DFT results

## uncovered (111) face of aluminum, band of the symmetric Si-C stretch of CH3 bonded to Si (one mode per cell) at the reacting site after the step SiMe3(NMe2) → SiMe3* + NMe2*, 1.1 nm² per periodic cell
r2SCAN+rVV10 results
remark: not checked against measurements; the product may have lower forms
infrared intensity (per cell, field normal to the surface): 8.9 km/mol

## beta-Ga₂O₃, (Be(Ga)–In(Ga)) defect complex, charge +1, spin 1, on the Ga site with 4 O at a mean 1.84 Å and the Ga site with 6 O at a mean 2.00 Å, about C1 symmetry
r2SCAN on HSE06 geometries results
net spin on all the Be atoms: -0.02 electrons
net spin on all the Ga atoms: -0.04 electrons
net spin on all the In atoms: 0.00 electrons
net spin on all the O atoms: 2.06 electrons

## Al₂SeTe₂ quintuple layer of α-In₂Se₃ type (Te-Al-Se-Al-Te from the top), relaxed from a polar start, tetrahedral metal below and octahedral metal above
r2SCAN+rVV10 results
remark: not checked against measurements
thickness between its outer atomic planes: 6.50 Å
height of the middle anion above the metals' mean: 0.394 Å
out-of-plane 2D polarization (positive upward): -13.49 pC/m
electrostatic potential step (vacuum above minus below): -1.523 V

## amorphous ternary oxide containing gallium and zinc in a mole ratio of 5 to 1, Ga atom (neighbours O at 1.80, 1.82 and 1.83 Å; H at 1.58 Å; nearest metal Ga at 3.06 Å; 1.58 Å from the defect) at an O vacancy with one H 4.0 Å away (charge +1; as H on metal; the missing O was bonded to 3 Ga; the metals nearest to the vacant site are Ga at 1.7 Å, Ga at 2.1 Å, Ga at 2.4 Å, Ga at 3.0 Å and Ga at 3.4 Å)
LAK on r2SCAN geometries results
remark: such values missed their lab check; a learned potential made the glass; includes a lasting rearrangement of the glass
quadrupole coupling C_Q of ⁷¹Ga: 11.8 MHz
field-gradient asymmetry η: 0.50

## hydroxyl-covered monoclinic ZrO₂(-111) with a bridging OH density of 4.5 × 10¹⁴ cm⁻², C atom (bonded to H, 2 C and Ru; one of 4 alike) of intact adsorbed tricarbonyl(1,3-cyclohexadiene)ruthenium, coverage 0.75 × 10¹⁴ cm⁻²
PBEsol ΔSCF on r2SCAN+rVV10 geometries results
remark: not checked against measurements
core-level C 1s binding-energy shift (relative to C bonded to H, 2 C and Ru in gaseous Ru(chd)(CO)3, a mean over 4 such atoms): -0.85 eV

## hydroxylated α-cristobalite SiO₂(101) (single silanols, 4.9 OH/nm²), band of the Si-O stretch of O bonded to Hf and Si (mixed with the Hf-O stretch of O bonded to Hf and Si; one mode per cell) at the reacting site after the step O-HfCl3* + tBuOH → O-HfCl2(OtBu)* + HCl (earlier: HfCl4 binds at O-H and loses Cl as HCl), 1.6 nm² per periodic cell
GGA-PBEsol results
remark: not checked against measurements; the product may have lower forms; rough, from few k-points
infrared intensity (per cell, summed over both in-plane directions): 280 km/mol

## the reaction CHCHCCHO* → CHCHCCO* + H* on Ir(100)
optB88-vdW//rev-vdW-DF2 results
remark: the same calculation in rev-vdW-DF2 missed its lab check
activation barrier from the adsorbed reactant: 0.74 eV

## amorphous InGaZnO₄ surface model (OH coverage = 6.9 nm⁻²), band of the C-C stretch of CH3 bonded to C (mixed with the rock of CH3 bonded to C; skeletal bend at C bonded to three C and N; the highest in wavenumber of 3 such; 2 modes per cell) at the reacting site before the step O-H* + O-SiH2(NHtBu)* → (O)2SiH2* + tBuNH2 (earlier: SiH2(NHtBu)2 binds at O-H and loses NHtBu as tBuNH2), 1.2 nm² per periodic cell
rev-vdW-DF2 results
remark: such values missed their lab check in r2SCAN+rVV10; one small patch, and a learned potential made the glass
harmonic wavenumber (intensity-weighted mean): 1211 cm-1

## the reaction (Cp)* → cyclo[CCHCHCHCH]* + H* on Co/Si-terminated CoSi(100) precovered with 15.4 Si per nm², 1.17 nm² cell
optB88-vdW//rev-vdW-DF2 results
remark: the same calculation in rev-vdW-DF2 missed its lab check on clean surfaces' barriers; the surface itself rearranges; the layer rearranges into a higher form than its reference, and a lower one may exist
activation barrier from the adsorbed reactant: 1.72 eV
reverse activation barrier from the separately adsorbed products: 1.51 eV
energy of the transition state less that on the clean surface, both relative to the gas: 0.02 eV

## solid Mg(C13H19N2)2 (C13H19N2 has SMILES CC(C)N=c1cccccc1[N-]C(C)C), molecular crystal, space group P21/c, Z = 4 in the primitive cell
rev-vdW-DF2 results
mean Mg-N bond length: 2.059 Å
shortest intermolecular C-H contact: 2.66 Å
shortest intermolecular H-H contact: 2.15 Å
shortest intermolecular C-C contact: 3.48 Å

## 2H-WSe₂:Hf (P63/mmc, [Hf] = 6.7×10²⁰ cm⁻³, 4.17% of W sites), ordered uncharged dopants in a bulk layered crystal, r2SCAN+rVV10-optimized lattice of the undoped material, spin-orbit effects ignored
LAK on r2SCAN+rVV10 geometries results
remark: not checked against measurements
Fermi level below the valence band edge (undoped host with as many holes in rigid bands): 0.399 eV
density of states at the Fermi level (undoped host with as many holes in rigid bands): 8.6e+21 per eV per cm³

## m-HfO₂, (Ti(Hf)–Y(Hf)) defect complex, most stable geometry for each charge state
r²SCAN results
remark: not checked against measurements
lowest principal value of the elastic dipole (positive if it expands the crystal) (charge -1, Fermi level at the valence band top): -0.5 eV
middle principal value of the elastic dipole (positive if it expands the crystal) (charge -1, Fermi level at the valence band top): 3.4 eV
highest principal value of the elastic dipole (positive if it expands the crystal) (charge -1, Fermi level at the valence band top): 8.4 eV